Relaxed structures from a DFT study of CH3 on Te's site in free-standing monolayer 2H-MoTe2

They can include metastable forms and reference structures, such as a clean host or a free molecule. Learned potentials proposed many of the starting structures, and made any amorphous part.

A slab (CH3Mo36Te71, charge +2, net moment 1 μB), relaxed in r2SCAN+rVV10:
111
Lattice="21.2375 0 0 -10.6187 18.3922 0 0 0 20" pbc="T T F"
Te -0.007 2.032 7.913
Te 3.52 2.057 8.127
Te 17.723 2.059 8.15
Te -1.811 5.113 8.123
Te 1.804 5.117 8.1
Te -8.848 17.371 8.121
Te -5.305 17.369 8.145
Te 8.854 17.379 8.13
Te 7.074 2.049 8.172
Te 10.621 2.046 8.186
Te 14.169 2.05 8.18
Te 5.318 5.114 8.158
Te 8.85 5.115 8.181
Te 12.387 5.114 8.181
Te 15.918 5.112 8.165
Te -3.545 8.178 8.17
Te 0.001 8.153 8.156
Te 3.548 8.174 8.177
Te 7.084 8.179 8.184
Te 10.616 8.176 8.186
Te 14.152 8.178 8.186
Te -5.314 11.238 8.177
Te -1.767 11.23 8.183
Te 1.776 11.228 8.179
Te 5.316 11.239 8.183
Te 8.847 11.243 8.183
Te 12.387 11.242 8.179
Te -7.081 14.307 8.165
Te -3.535 14.301 8.175
Te 0.004 14.299 8.178
Te 3.544 14.302 8.182
Te 7.089 14.309 8.174
Te 10.614 14.302 8.155
Te -1.766 17.372 8.174
Te 1.776 17.371 8.177
Te 5.31 17.369 8.157
Mo 3.528 0.013 9.919
Mo 17.718 0.013 9.931
Mo 0.007 0.139 9.868
Mo -1.623 3.007 9.904
Mo 1.631 3.015 9.876
Mo 5.276 3.076 9.948
H 0.012 4.085 9.867
Mo 0.008 6.079 9.93
Mo 12.369 15.341 9.944
Mo 7.064 -0.001 9.961
Mo 14.174 0.003 9.969
Mo 8.841 3.074 9.975
Mo 12.398 3.075 9.979
Mo 15.963 3.077 9.965
Mo 3.533 6.105 9.955
Mo 7.071 6.129 9.976
Mo 10.62 6.13 9.984
Mo 14.162 6.128 9.979
Mo 17.69 6.124 9.964
Mo -5.305 9.193 9.977
Mo -1.762 9.164 9.968
Mo 1.76 9.168 9.968
Mo 5.312 9.192 9.981
Mo 8.851 9.202 9.985
Mo 12.382 9.202 9.983
Mo -7.081 12.27 9.973
Mo -3.547 12.255 9.974
Mo 0.009 12.251 9.975
Mo 3.546 12.254 9.979
Mo 7.081 12.271 9.98
Mo 10.62 12.272 9.973
Mo -5.315 15.337 9.959
Mo -1.765 15.329 9.972
Mo 1.77 15.328 9.976
Mo 5.324 15.335 9.969
Mo 8.871 15.358 9.953
Mo 0.005 18.387 9.976
C 0.138 1.93 11.055
H -0.798 2.503 11.488
Te 17.773 2.044 11.718
Te 3.442 2.056 11.705
Te -1.772 5.076 11.741
Te -8.894 17.437 11.7
Te -5.342 17.388 11.748
Te 8.919 17.461 11.715
Te 7.045 2.047 11.753
Te 10.617 2.044 11.769
Te 14.183 2.047 11.763
Te 1.761 5.027 11.752
Te 5.296 5.095 11.764
Te 8.842 5.109 11.778
Te 12.392 5.11 11.782
Te 15.934 5.104 11.776
Te 0.003 8.116 11.756
Te 3.532 8.148 11.763
Te -3.535 8.167 11.771
Te 7.079 8.172 11.78
Te 10.617 8.176 11.783
Te 14.157 8.177 11.775
Te -5.315 11.244 11.774
Te -1.767 11.223 11.762
Te 1.773 11.219 11.769
Te 5.314 11.24 11.779
Te 8.852 11.253 11.778
Te 12.388 11.254 11.776
Te -7.097 14.333 11.754
Te -3.547 14.311 11.762
Te 0.001 14.3 11.771
Te 3.551 14.31 11.767
Te 7.106 14.336 11.763
Te 10.621 14.331 11.761
Te -1.781 17.376 11.766
Te 1.783 17.374 11.772
Te 5.344 17.386 11.756
H 0.469 1.758 12.087

A slab (CH3Mo36Te71, charge +1), relaxed in r2SCAN+rVV10:
111
Lattice="21.2375 0 0 -10.6187 18.3922 0 0 0 20" pbc="T T F"
Te -0.007 2.032 7.916
Te 3.522 2.055 8.134
Te -1.811 5.112 8.13
Te 1.804 5.119 8.103
Te -8.848 17.367 8.119
Te -5.302 17.369 8.146
Te 8.855 17.376 8.135
Te 7.076 2.048 8.173
Te 10.622 2.048 8.188
Te 14.17 2.048 8.188
Te 17.721 2.058 8.158
Te 5.32 5.117 8.164
Te 8.852 5.114 8.19
Te 12.387 5.114 8.193
Te 15.919 5.114 8.172
Te -3.547 8.177 8.182
Te 0.002 8.156 8.166
Te 3.55 8.173 8.183
Te 7.084 8.179 8.19
Te 10.618 8.178 8.192
Te 14.152 8.177 8.194
Te -5.313 11.238 8.185
Te -1.767 11.229 8.189
Te 1.774 11.229 8.188
Te 5.316 11.239 8.189
Te 8.849 11.24 8.19
Te 12.386 11.24 8.187
Te -7.082 14.304 8.172
Te -3.536 14.299 8.181
Te 0.005 14.298 8.184
Te 3.545 14.3 8.189
Te 7.087 14.307 8.181
Te 10.615 14.301 8.157
Te -1.765 17.37 8.182
Te 1.775 17.37 8.186
Te 5.309 17.368 8.158
Mo 3.525 0.003 9.919
Mo 17.715 0.008 9.934
Mo 0.012 0.137 9.868
Mo -1.621 3.005 9.907
Mo 1.63 3.019 9.876
Mo 5.281 3.079 9.949
H 0.01 4.086 9.871
Mo 0.009 6.078 9.935
Mo 12.367 15.344 9.944
Mo 7.064 0.002 9.962
Mo 10.623 0.004 9.979
Mo 14.18 -0.001 9.973
Mo 8.842 3.067 9.979
Mo 12.397 3.07 9.984
Mo 15.962 3.081 9.97
Mo 3.53 6.103 9.959
Mo 7.073 6.132 9.98
Mo 10.619 6.136 9.99
Mo 14.165 6.128 9.987
Mo 17.692 6.119 9.971
Mo -5.31 9.194 9.984
Mo -1.764 9.166 9.975
Mo 1.766 9.169 9.974
Mo 5.312 9.192 9.986
Mo 8.851 9.198 9.99
Mo 12.384 9.199 9.989
Mo -7.082 12.266 9.977
Mo -3.543 12.253 9.979
Mo 0.005 12.252 9.981
Mo 3.546 12.252 9.984
Mo 7.084 12.269 9.984
Mo 10.619 12.276 9.977
Mo -5.315 15.34 9.961
Mo -1.767 15.323 9.976
Mo 1.774 15.324 9.98
Mo 5.323 15.341 9.972
Mo 8.873 15.352 9.955
C 0.139 1.927 11.055
H -0.808 2.475 11.491
Te 17.771 2.042 11.718
Te 3.445 2.053 11.697
Te -1.768 5.073 11.745
Te -8.894 17.436 11.702
Te -5.341 17.389 11.747
Te 8.922 17.457 11.712
Te 7.045 2.045 11.755
Te 10.617 2.045 11.775
Te 14.183 2.044 11.765
Te 1.761 5.027 11.754
Te 5.297 5.096 11.764
Te 8.842 5.106 11.778
Te 12.39 5.109 11.783
Te 15.935 5.104 11.782
Te 0.004 8.119 11.757
Te 3.535 8.146 11.766
Te -3.537 8.166 11.773
Te 7.078 8.172 11.783
Te 10.618 8.178 11.789
Te 14.157 8.177 11.782
Te -5.315 11.246 11.777
Te -1.767 11.223 11.769
Te 1.772 11.22 11.772
Te 5.316 11.241 11.782
Te 8.854 11.251 11.78
Te 12.386 11.253 11.777
Te -7.097 14.334 11.752
Te -3.55 14.311 11.764
Te 0.002 14.301 11.774
Te 3.553 14.308 11.769
Te 7.105 14.335 11.762
Te 10.622 14.332 11.763
Te -1.781 17.375 11.763
Te 1.781 17.373 11.77
Te 5.344 17.385 11.762
H 0.48 1.766 12.084

A slab (CH3Mo36Te71, charge +1), relaxed in r2SCAN+rVV10:
111
Lattice="21.2375 0 0 -10.6187 18.3922 0 0 0 20" pbc="T T F"
Te 0 2.054 7.905
Te 10.619 2.047 8.05
Te 5.312 5.109 8.046
Te 15.926 5.109 8.045
Te 0 8.164 8.041
Te 0 14.3 8.046
Te 10.619 14.306 8.039
Te -8.871 17.39 8.049
Te -5.309 17.368 8.035
Te 5.309 17.368 8.034
Te 8.871 17.39 8.049
Te 7.072 2.048 8.057
Te 14.165 2.048 8.057
Te 3.527 2.052 8.051
Te 17.711 2.052 8.051
Te -1.775 5.076 8.065
Te 1.775 5.076 8.065
Te 8.849 5.112 8.056
Te 12.388 5.112 8.056
Te -3.542 8.163 8.056
Te 3.542 8.163 8.056
Te 7.082 8.173 8.057
Te 10.619 8.176 8.051
Te 14.155 8.173 8.057
Te -5.314 11.237 8.05
Te -1.772 11.231 8.053
Te 1.772 11.23 8.053
Te 5.314 11.236 8.05
Te 8.851 11.24 8.053
Te 12.386 11.24 8.054
Te -7.089 14.31 8.051
Te -3.543 14.301 8.05
Te 3.543 14.301 8.05
Te 7.089 14.31 8.051
Te -1.771 17.371 8.051
Te 1.771 17.371 8.051
Mo 3.538 0.004 9.827
Mo 10.619 0.005 9.845
Mo 17.7 0.004 9.826
Mo 0 0.14 9.818
Mo -1.677 2.984 9.829
Mo 1.677 2.983 9.829
Mo 8.849 3.068 9.848
Mo 12.389 3.067 9.848
Mo 0 6.115 9.835
Mo -1.764 9.178 9.845
Mo 1.764 9.178 9.846
Mo 5.31 9.193 9.849
Mo 15.927 9.194 9.849
Mo -7.082 12.264 9.846
Mo -3.545 12.255 9.845
Mo 0 12.257 9.844
Mo 3.546 12.255 9.845
Mo 7.083 12.264 9.846
Mo 10.619 12.272 9.847
Mo -5.317 15.336 9.841
Mo -1.77 15.324 9.842
Mo 1.77 15.323 9.842
Mo 5.317 15.336 9.84
Mo 8.87 15.339 9.84
Mo 12.368 15.339 9.84
Mo -3.552 18.389 9.842
Mo 3.552 18.389 9.842
Mo 5.295 3.08 9.851
Mo 15.942 3.08 9.851
Mo 3.549 6.112 9.852
Mo 7.073 6.126 9.852
Mo 10.619 6.136 9.851
Mo 14.165 6.126 9.852
Mo 17.688 6.112 9.852
Mo 8.854 9.196 9.85
Mo 12.384 9.196 9.85
C -0.001 1.921 11.16
H -0.871 2.606 11.501
H 0.874 2.601 11.501
Te 3.522 2.028 11.622
Te 7.075 2.041 11.637
Te 10.619 2.043 11.644
Te 14.163 2.041 11.637
Te 17.716 2.028 11.621
Te -1.759 5.079 11.615
Te 1.759 5.079 11.615
Te 8.85 5.109 11.646
Te 12.388 5.109 11.645
Te -3.539 8.168 11.642
Te 0 8.157 11.644
Te 3.539 8.168 11.642
Te 7.081 8.175 11.645
Te 14.156 8.175 11.645
Te -5.314 11.241 11.644
Te -1.77 11.232 11.636
Te 1.771 11.232 11.636
Te 5.314 11.241 11.644
Te 8.851 11.244 11.643
Te 12.386 11.244 11.643
Te -7.091 14.318 11.634
Te -3.545 14.305 11.634
Te 0 14.302 11.639
Te 3.545 14.305 11.635
Te 7.091 14.318 11.634
Te 10.619 14.314 11.647
Te -8.878 17.413 11.613
Te -5.321 17.372 11.639
Te -1.773 17.369 11.636
Te 1.774 17.369 11.635
Te 5.321 17.373 11.638
Te 8.877 17.413 11.613
Te 5.312 5.108 11.659
Te 15.926 5.108 11.659
Te 10.619 8.176 11.651
H -0.003 1.347 12.095

A slab (CH3Mo36Te71, charge +1), relaxed in r2SCAN+rVV10:
111
Lattice="21.2375 0 0 -10.6187 18.3922 0 0 0 20" pbc="T T F"
Te 0.002 2.043 8.115
Te 0.001 8.167 8.248
Te -5.314 17.374 8.248
Te 5.316 17.374 8.248
Te 10.619 2.049 8.257
Te 14.169 2.05 8.263
Te 3.513 2.06 8.274
Te 7.07 2.05 8.264
Te 17.727 2.06 8.273
Te -1.769 5.075 8.273
Te 1.77 5.077 8.273
Te 5.311 5.109 8.253
Te 8.849 5.112 8.263
Te 12.389 5.112 8.262
Te 15.928 5.11 8.252
Te -3.539 8.162 8.263
Te 3.541 8.163 8.265
Te 7.082 8.173 8.264
Te 10.619 8.175 8.257
Te 14.157 8.173 8.262
Te -5.313 11.237 8.257
Te -1.771 11.235 8.26
Te 1.773 11.235 8.261
Te 5.315 11.237 8.258
Te 8.852 11.239 8.263
Te 12.386 11.239 8.263
Te -7.089 14.311 8.264
Te -3.544 14.306 8.26
Te 0.001 14.305 8.255
Te 3.546 14.306 8.261
Te 7.091 14.31 8.265
Te 10.62 14.304 8.253
Te -8.877 17.387 8.275
Te -1.772 17.375 8.26
Te 1.774 17.375 8.26
Te 8.878 17.387 8.273
Mo 3.533 0.004 10.045
Mo 17.707 0.004 10.044
Mo -0.001 0.134 10.048
Mo -1.653 2.998 10.047
Mo 1.655 2.999 10.047
Mo 0 6.122 10.044
Mo 7.065 0.001 10.053
Mo 10.619 0.008 10.053
Mo 14.174 0.002 10.052
Mo 5.297 3.083 10.06
Mo 8.848 3.067 10.056
Mo 12.391 3.067 10.055
Mo 15.943 3.083 10.058
Mo 3.548 6.11 10.06
Mo 7.073 6.127 10.059
Mo 10.619 6.136 10.057
Mo 14.166 6.127 10.057
Mo 17.691 6.11 10.058
Mo -5.309 9.194 10.055
Mo -1.763 9.182 10.052
Mo 1.764 9.182 10.053
Mo 5.311 9.194 10.057
Mo 8.854 9.194 10.058
Mo 12.385 9.194 10.057
Mo -7.08 12.262 10.056
Mo -3.545 12.257 10.052
Mo 0.001 12.261 10.051
Mo 3.547 12.258 10.054
Mo 7.083 12.262 10.057
Mo 10.619 12.27 10.059
Mo -5.318 15.339 10.053
Mo -1.769 15.327 10.051
Mo 1.771 15.327 10.052
Mo 5.319 15.339 10.053
Mo 8.872 15.331 10.06
Mo 12.368 15.33 10.06
C 0.001 2.045 11.339
Te 3.515 2.041 11.834
Te 7.074 2.045 11.847
Te 14.167 2.046 11.847
Te 17.724 2.042 11.834
Te -1.755 5.087 11.834
Te 1.755 5.089 11.834
Te -3.537 8.167 11.846
Te 3.538 8.167 11.848
Te -1.77 11.235 11.844
Te 1.771 11.235 11.844
Te -7.083 14.31 11.848
Te -3.543 14.307 11.843
Te 0.001 14.305 11.847
Te 3.545 14.307 11.845
Te 7.085 14.311 11.848
Te -8.859 17.394 11.835
Te -1.773 17.373 11.844
Te 1.775 17.374 11.844
Te 8.859 17.394 11.835
H 0.003 1.057 11.878
Te 10.62 2.046 11.852
H -0.851 2.536 11.885
H 0.856 2.535 11.882
Te 5.312 5.11 11.867
Te 8.85 5.11 11.852
Te 12.39 5.11 11.851
Te 15.927 5.11 11.865
Te 0 8.163 11.851
Te 7.081 8.174 11.852
Te 10.62 8.174 11.858
Te 14.159 8.174 11.851
Te -5.311 11.238 11.851
Te 5.312 11.239 11.853
Te 8.851 11.239 11.853
Te 12.389 11.239 11.852
Te 10.62 14.303 11.867
Te -5.318 17.376 11.852
Te 5.32 17.377 11.852

A slab (CH3Mo36Te71, net moment 1 μB), relaxed in r2SCAN+rVV10:
111
Lattice="21.2375 0 0 -10.6187 18.3922 0 0 0 20" pbc="T T F"
Te -0.003 1.932 7.892
Te 3.516 2.028 8.116
Te 17.728 2.033 8.141
Te 0.001 8.289 8.079
Te -8.832 17.318 8.114
Te 8.836 17.327 8.127
Te -5.301 17.359 8.143
Te 7.06 2.047 8.181
Te 14.182 2.047 8.193
Te 10.62 2.051 8.186
Te -1.727 5.093 8.198
Te 1.721 5.102 8.178
Te 5.282 5.104 8.161
Te 8.841 5.104 8.188
Te 12.397 5.105 8.192
Te 15.956 5.102 8.169
Te -3.516 8.176 8.188
Te 3.517 8.176 8.186
Te 7.064 8.16 8.196
Te 10.617 8.157 8.189
Te 14.172 8.157 8.199
Te -5.304 11.229 8.179
Te 5.307 11.231 8.183
Te 8.843 11.214 8.188
Te 12.39 11.214 8.186
Te -1.773 11.27 8.19
Te 1.779 11.271 8.189
Te -7.072 14.277 8.168
Te -3.535 14.312 8.176
Te 0.004 14.325 8.176
Te 3.543 14.313 8.182
Te 7.078 14.282 8.178
Te 10.614 14.268 8.154
Te -1.766 17.38 8.18
Te 1.774 17.381 8.184
Te 5.306 17.359 8.154
Mo 0.008 0.051 9.856
Mo -1.592 2.877 9.905
Mo 1.605 2.888 9.875
Mo 5.247 3.063 9.948
H 0.003 3.804 9.856
Mo 0.006 6.376 9.94
Mo 12.375 15.301 9.939
Mo -7.088 18.376 9.915
Mo 7.092 18.38 9.929
Mo 10.621 0.011 9.978
Mo 8.839 3.063 9.977
Mo 12.399 3.065 9.982
Mo 15.989 3.067 9.968
Mo -3.534 6.12 9.968
Mo 3.524 6.111 9.956
Mo 7.053 6.105 9.977
Mo 10.618 6.12 9.986
Mo 14.186 6.102 9.984
Mo -5.29 9.194 9.982
Mo -1.735 9.214 9.972
Mo 1.736 9.215 9.971
Mo 5.29 9.194 9.982
Mo 8.847 9.174 9.986
Mo 12.388 9.174 9.985
Mo 7.077 12.246 9.98
Mo 10.617 12.246 9.972
Mo 14.163 12.243 9.974
Mo -3.554 12.275 9.977
Mo 0.004 12.295 9.978
Mo 3.557 12.276 9.98
Mo -5.315 15.334 9.958
Mo -1.766 15.337 9.974
Mo 1.772 15.338 9.978
Mo 5.32 15.335 9.968
Mo 8.866 15.315 9.951
Mo -3.559 18.386 9.961
Mo 3.564 18.386 9.971
C 0.143 1.809 11.074
H -0.793 2.4 11.5
Te 3.429 2.024 11.715
Te 7.029 2.044 11.746
Te 17.78 2.014 11.729
Te 1.69 5.013 11.68
Te -1.688 5.051 11.67
Te -7.09 14.308 11.748
Te -8.886 17.387 11.69
Te -5.343 17.379 11.746
Te 8.912 17.413 11.705
Te 10.615 2.048 11.774
Te 14.196 2.043 11.756
Te 5.261 5.085 11.763
Te 8.831 5.099 11.775
Te 12.4 5.101 11.778
Te 15.972 5.093 11.781
Te 3.505 8.15 11.756
Te -3.507 8.165 11.762
Te 7.058 8.154 11.769
Te 10.617 8.158 11.784
Te 14.176 8.158 11.77
Te 0.003 8.254 11.843
Te -5.307 11.237 11.777
Te 5.308 11.233 11.781
Te 8.849 11.226 11.773
Te 12.39 11.227 11.77
Te -1.773 11.265 11.763
Te 1.777 11.262 11.765
Te -3.55 14.323 11.764
Te 0.001 14.327 11.777
Te 3.552 14.321 11.769
Te 7.097 14.311 11.758
Te 10.622 14.299 11.757
Te -1.782 17.384 11.763
Te 1.781 17.383 11.768
Te 5.344 17.375 11.759
H 0.46 1.634 12.108

A slab (CH3Mo36Te71, net moment 1 μB), relaxed in r2SCAN+rVV10:
111
Lattice="21.2375 0 0 -10.6187 18.3922 0 0 0 20" pbc="T T F"
Te 0 2.106 7.879
Te 3.497 2.058 8.148
Te 17.74 2.058 8.147
Te -1.81 5.169 8.087
Te 1.81 5.17 8.086
Te 0 8.198 8.145
Te 7.056 2.05 8.196
Te 14.182 2.05 8.197
Te 10.619 2.051 8.198
Te 5.315 5.112 8.167
Te 8.849 5.107 8.197
Te 12.388 5.107 8.197
Te 15.922 5.112 8.167
Te -3.549 8.198 8.169
Te 3.548 8.198 8.169
Te 7.08 8.174 8.192
Te 10.619 8.17 8.194
Te 14.157 8.174 8.192
Te -5.309 11.244 8.182
Te 5.308 11.243 8.182
Te 8.844 11.232 8.2
Te 12.393 11.232 8.2
Te -1.77 11.255 8.181
Te 1.77 11.255 8.181
Te -7.076 14.293 8.167
Te -3.549 14.317 8.197
Te 0 14.32 8.184
Te 3.549 14.317 8.197
Te 7.076 14.293 8.166
Te 10.619 14.27 8.157
Te -8.915 17.358 8.212
Te -5.332 17.378 8.165
Te -1.777 17.384 8.193
Te 1.777 17.383 8.192
Te 5.333 17.377 8.165
Te 8.917 17.358 8.213
H 0 4.178 9.797
Mo 3.513 0.018 9.942
Mo 17.724 0.019 9.942
Mo 0.002 0.331 9.911
Mo -1.612 3.074 9.87
Mo 1.611 3.076 9.87
Mo -3.54 6.139 9.948
Mo 0.001 6.131 9.911
Mo 3.539 6.139 9.948
Mo 7.049 0 9.978
Mo 10.619 0.01 9.988
Mo 14.189 -0.001 9.978
Mo 5.249 3.082 9.963
Mo 8.837 3.067 9.99
Mo 12.401 3.066 9.99
Mo 15.989 3.082 9.963
Mo 7.067 6.126 9.982
Mo 10.619 6.131 9.993
Mo 14.17 6.126 9.982
Mo -5.306 9.202 9.979
Mo -1.764 9.193 9.961
Mo 1.763 9.193 9.961
Mo 5.305 9.202 9.979
Mo 8.849 9.185 9.989
Mo 12.388 9.185 9.989
Mo -7.062 12.266 9.984
Mo -3.543 12.259 9.98
Mo 0 12.273 9.976
Mo 3.543 12.259 9.98
Mo 7.061 12.265 9.983
Mo 10.618 12.257 9.985
Mo 8.861 15.238 9.97
Mo 12.376 15.239 9.971
Mo -5.338 15.345 9.976
Mo -1.768 15.338 9.983
Mo 1.769 15.338 9.982
Mo 5.338 15.345 9.976
C 0 2.279 11.1
H 0 1.181 11.534
Te 3.385 2.073 11.711
Te 17.852 2.073 11.711
Te -1.76 5.094 11.73
Te 1.76 5.095 11.73
Te 0 8.149 11.744
Te -8.927 17.403 11.674
Te 8.928 17.403 11.673
Te 10.619 2.049 11.782
Te 7.025 2.051 11.761
Te 14.213 2.051 11.761
Te 5.282 5.107 11.765
Te 8.839 5.108 11.782
Te 12.399 5.108 11.782
Te 15.955 5.107 11.766
Te -3.529 8.171 11.759
Te 3.528 8.171 11.759
Te 7.07 8.171 11.777
Te 10.618 8.172 11.789
Te 14.167 8.171 11.778
Te -5.304 11.24 11.782
Te -1.766 11.237 11.765
Te 1.766 11.237 11.765
Te 5.303 11.239 11.781
Te 8.842 11.237 11.774
Te 12.395 11.238 11.774
Te -7.081 14.306 11.789
Te -3.554 14.319 11.763
Te 0 14.314 11.777
Te 3.554 14.319 11.763
Te 7.081 14.305 11.788
Te 10.619 14.286 11.797
Te -5.362 17.396 11.765
Te -1.786 17.384 11.773
Te 1.787 17.383 11.773
Te 5.363 17.395 11.765
H 0 2.68 12.121

A slab (CH3Mo36Te71, net moment 1 μB), relaxed in r2SCAN+rVV10:
111
Lattice="21.2375 0 0 -10.6187 18.3922 0 0 0 20" pbc="T T F"
Te 3.573 2.042 7.947
Te 17.638 2.02 7.917
Te -0.003 2.117 7.896
Te 7.088 2.043 7.982
Te 10.617 2.039 7.975
Te 14.146 2.041 7.988
Te -1.764 5.067 8.021
Te 1.793 5.088 7.989
Te 5.327 5.106 7.978
Te 8.857 5.111 7.984
Te 12.387 5.11 7.978
Te 15.925 5.101 7.978
Te -3.538 8.161 7.978
Te 0.005 8.17 7.961
Te 3.544 8.166 7.991
Te 7.087 8.175 7.985
Te 10.623 8.179 7.981
Te 14.16 8.171 7.991
Te -5.314 11.238 7.98
Te -1.771 11.226 7.986
Te 1.772 11.232 7.978
Te 5.317 11.241 7.98
Te 8.855 11.248 7.984
Te 12.388 11.247 7.981
Te -7.09 14.318 7.98
Te -3.543 14.299 7.975
Te -0.003 14.296 7.973
Te 3.537 14.297 7.976
Te 7.091 14.318 7.978
Te 10.619 14.325 7.976
Te -8.876 17.417 7.984
Te -5.306 17.367 7.971
Te -1.769 17.364 7.976
Te 1.763 17.362 7.972
Te 5.295 17.357 7.967
Te 8.87 17.417 7.99
Mo 19.376 2.919 9.736
Mo 1.817 2.997 9.748
Mo 3.546 0.019 9.759
Mo 17.67 0.016 9.758
Mo 0.003 0.146 9.763
Mo 5.314 3.06 9.777
Mo 8.857 3.063 9.775
Mo 12.375 3.068 9.774
Mo 15.938 3.052 9.776
Mo 3.569 6.113 9.781
Mo 7.087 6.127 9.779
Mo 10.626 6.136 9.777
Mo 14.157 6.115 9.778
Mo 17.674 6.125 9.776
Mo 0.043 6.152 9.768
Mo -5.301 9.196 9.776
Mo -1.761 9.172 9.773
Mo 1.757 9.191 9.774
Mo 5.318 9.199 9.776
Mo 8.856 9.201 9.777
Mo 12.387 9.203 9.778
Mo -7.083 12.27 9.774
Mo -3.545 12.258 9.772
Mo 0.004 12.256 9.771
Mo 3.542 12.256 9.772
Mo 7.086 12.274 9.773
Mo 10.623 12.281 9.775
Mo -5.311 15.329 9.769
Mo -1.772 15.319 9.769
Mo 1.765 15.321 9.768
Mo 5.309 15.324 9.767
Mo -8.861 15.357 9.77
Mo 8.861 15.355 9.771
Mo -3.538 18.386 9.77
Mo 0 18.388 9.771
Mo 3.532 18.376 9.769
C 0.01 1.915 11.129
H -0.874 2.577 11.394
H 0.843 2.66 11.371
Te -1.758 5.05 11.497
Te 1.785 5.083 11.543
Te -8.873 17.431 11.547
Te 8.869 17.435 11.54
Te 3.566 2.019 11.582
Te 7.09 2.037 11.565
Te 10.618 2.036 11.571
Te 14.147 2.035 11.557
Te 17.648 1.995 11.607
Te 5.328 5.102 11.579
Te 8.858 5.108 11.57
Te 12.387 5.106 11.575
Te 15.926 5.097 11.576
Te -3.536 8.163 11.573
Te 0.004 8.166 11.583
Te 3.543 8.172 11.563
Te 7.085 8.177 11.57
Te 10.623 8.18 11.574
Te 14.161 8.172 11.565
Te -5.313 11.242 11.569
Te -1.77 11.228 11.559
Te 1.771 11.234 11.567
Te 5.316 11.245 11.567
Te 8.854 11.252 11.567
Te 12.388 11.251 11.57
Te -7.089 14.324 11.562
Te -3.543 14.302 11.564
Te -0.002 14.298 11.565
Te 3.538 14.301 11.562
Te 7.089 14.325 11.563
Te 10.619 14.33 11.569
Te -5.314 17.37 11.56
Te -1.77 17.362 11.563
Te 1.765 17.361 11.566
Te 5.304 17.359 11.562
H 0.062 1.415 12.104

A slab (CH3Mo36Te71, net moment 1 μB), relaxed in r2SCAN+rVV10:
111
Lattice="21.2375 0 0 -10.6187 18.3922 0 0 0 20" pbc="T T F"
Te 0.069 2.009 7.835
Te 3.554 2.039 8.033
Te 7.081 2.038 8.038
Te 10.61 2.04 8.03
Te 14.14 2.047 8.018
Te 1.766 5.06 8.05
Te 5.308 5.102 8.03
Te 8.841 5.109 8.043
Te 12.374 5.109 8.047
Te 15.896 5.127 8.014
Te -0.011 8.146 8.024
Te -3.553 8.177 8.024
Te 3.532 8.153 8.049
Te 7.075 8.172 8.046
Te 10.612 8.178 8.037
Te 14.149 8.183 8.048
Te -5.313 11.241 8.032
Te -1.771 11.222 8.045
Te 1.771 11.224 8.04
Te 5.311 11.236 8.037
Te 8.847 11.244 8.042
Te 12.384 11.245 8.041
Te -7.077 14.302 8.033
Te -3.534 14.295 8.033
Te 0.005 14.295 8.03
Te 3.547 14.303 8.037
Te 7.09 14.321 8.044
Te 10.621 14.31 8.022
Te -8.84 17.367 8.024
Te -5.291 17.356 8.013
Te -1.764 17.362 8.033
Te 1.777 17.371 8.043
Te 5.319 17.386 8.016
Te 8.877 17.402 8.031
Te 17.723 2.108 8.09
Te -1.812 5.043 8.096
Mo 10.614 0.003 9.828
Mo 14.178 0.012 9.826
Mo 17.702 0.004 9.81
Mo 0.048 0.13 9.792
Mo -1.518 2.899 9.81
Mo 1.694 2.948 9.806
Mo 12.373 3.048 9.831
Mo 5.314 3.072 9.834
Mo 8.847 3.059 9.832
Mo 15.844 3.12 9.829
Mo 0 6.111 9.819
Mo 3.545 6.093 9.838
Mo 7.064 6.121 9.838
Mo 10.604 6.139 9.836
Mo 14.146 6.134 9.835
Mo 17.61 6.162 9.834
Mo -5.303 9.21 9.834
Mo -1.773 9.163 9.831
Mo 1.75 9.172 9.831
Mo 5.303 9.193 9.836
Mo 8.848 9.197 9.837
Mo 12.373 9.203 9.836
Mo -7.077 12.264 9.831
Mo -3.547 12.255 9.83
Mo 0.004 12.256 9.829
Mo 3.545 12.254 9.831
Mo 7.077 12.267 9.833
Mo 10.617 12.279 9.832
Mo -5.305 15.329 9.823
Mo -1.762 15.317 9.827
Mo 1.771 15.317 9.827
Mo 5.313 15.35 9.825
Mo 8.882 15.35 9.823
Mo 12.382 15.326 9.822
Mo -7.055 18.377 9.805
Mo -3.543 18.379 9.825
C 0.075 1.844 11.194
H -0.816 2.524 11.505
H 0.948 2.556 11.482
Te 3.548 2.013 11.598
Te 7.083 2.03 11.622
Te 10.611 2.037 11.631
Te 14.142 2.042 11.64
Te 17.722 2.084 11.553
Te -1.794 5.044 11.557
Te 1.746 5.054 11.594
Te 5.308 5.098 11.644
Te 8.842 5.105 11.628
Te 12.374 5.104 11.621
Te -0.011 8.137 11.63
Te -3.549 8.178 11.643
Te 3.528 8.156 11.621
Te 7.074 8.173 11.628
Te 10.613 8.178 11.635
Te 14.151 8.184 11.622
Te -5.313 11.245 11.632
Te -1.77 11.223 11.614
Te 1.769 11.225 11.62
Te 5.31 11.241 11.629
Te 8.848 11.249 11.626
Te 12.384 11.25 11.625
Te -7.079 14.313 11.618
Te -3.537 14.3 11.619
Te 0.005 14.297 11.625
Te 3.549 14.308 11.619
Te 7.093 14.332 11.611
Te 10.622 14.32 11.631
Te -8.852 17.396 11.591
Te -5.306 17.361 11.623
Te -1.767 17.361 11.62
Te 1.78 17.371 11.611
Te 5.331 17.392 11.624
Te 8.896 17.436 11.585
Te 15.895 5.123 11.653
H 0.106 1.332 12.165
